First-principles data

r2SCAN predicts that a Zn atom (bonded to 4 O; 2.92 Å from the defect) at an O vacancy holding one H (charge -1; as H on metal; the missing O was bonded to 2 Ga and 2 Zn; nearest metals Ga at 1.3 Å, Zn at 1.8 Å, Zn at 2.1 Å, Zn at 3.2 Å and Zn at 3.4 Å) in amorphous Ga-Zn oxide (Ga:Zn = 1:1) (remark: not checked against measurements; a learned potential made the glass; metals trap two of the electrons, and in HSE06 such forms are almost never as stable as charge +1; without the cell's charged background, about 0.2 eV higher per unit of positive charge; with the core hole its sign may differ) has an initial-state chemical shift of the Zn 1s binding energy from its mean in the defect-free film of 0.17 eV and an initial-state contribution to the Zn 1s binding energy shift, referenced to the same atom with no defect present of -0.23 eV.